Pd5Cu2Au in I4/mmm was studied in r2SCAN meta-GGA, where its reflectivity (450 nm) equals 61 %, its reflectivity (550 nm) equals 65 %, its reflectivity (633 nm) equals 68 % and its reflectivity (650 nm) equals 68 %.

Within r2SCAN+rVV10 shifted to the HSE06 gap, DyPr3Cs4S8 in R-3m, rhombohedral is found to have a refractive index n (λ → ∞) of 2.18, an ion-clamped dielectric constant of 4.76, a refractive index at 589 nm of 2.29, a long-wavelength refractive-index anisotropy of 0.077, a birefringence at 589 nm of 0.098 and an Abbe number (νd) of 13.

Within r2SCAN meta-GGA, Ag2Ni7La3 in R-3m, rhombohedral is found to have a mean Bader effective charge QB of La of 1.28 e, a mean Bader effective charge QB of Ni of -0.44 e and a mean Bader effective charge QB of Ag of -0.39 e.

Within r2SCAN meta-GGA, SnMoHf in I4mm, tetragonal is found to have a reflectivity (450 nm) of 54 %, a reflectivity (550 nm) of 54 %, a reflectivity (633 nm) of 55 % and a reflectivity (650 nm) of 54 %.